Ta2Co (space group I4/mcm), (1 0 1) surface plane, 3.9 Å thick by DFT-PBE → nearest-neighbor distance averaged over all atoms 2.389 Å, height difference between the highest and lowest nuclei in the film 2.085 Å, smallest interatomic separation 2.344 Å
Sr, (10-10)-oriented slab, thickness ≈ 11 Å, Mg substituted for the outermost Sr by DFT-PBEsol → nearest-neighbor distance averaged over all atoms 3.673 Å, separation of the outermost nuclei along the surface normal 6.721 Å, distance from a substituent to the closest unsubstituted atom of the slab 3.483 Å
MgZnO2 (space group R-3m), (11-20) surface, 6.1 Å film by DFT-PBE → nearest-neighbor distance averaged over all atoms 2.011 Å, height difference between the highest and lowest nuclei in the film 4.547 Å, smallest interatomic separation 1.986 Å
Cu3Ti-type Cu3Sn, (1 0 0) surface plane, 8.5 Å thick by DFT-PBEsol → nearest-neighbor distance averaged over all atoms 2.609 Å, height difference between the highest and lowest nuclei in the film 6.787 Å, smallest interatomic separation 2.568 Å
B32 NaIn, (0 0 1) surface plane, 7.4 Å thick by DFT-PBE → nearest-neighbor distance averaged over all atoms 3.225 Å, height difference between the highest and lowest nuclei in the film 6.629 Å, smallest interatomic separation 3.122 Å
ScCuS2 (space group P3m1), (11-20) surface, 7.5 Å film by DFT-PBE → nearest-neighbor distance averaged over all atoms 2.315 Å, height difference between the highest and lowest nuclei in the film 6.035 Å, smallest interatomic separation 2.238 Å
Cu2Sb-type MnAlGe, (1 0 0) surface plane, 3.8 Å thick by DFT-PBEsol → nearest-neighbor distance averaged over all atoms 2.492 Å, height difference between the highest and lowest nuclei in the film 2.652 Å, smallest interatomic separation 2.486 Å
InVC2 (space group R3m), (11-20) surface, 10.2 Å film by DFT-PBEsol → nearest-neighbor distance averaged over all atoms 1.922 Å, height difference between the highest and lowest nuclei in the film 8.893 Å, smallest interatomic separation 1.787 Å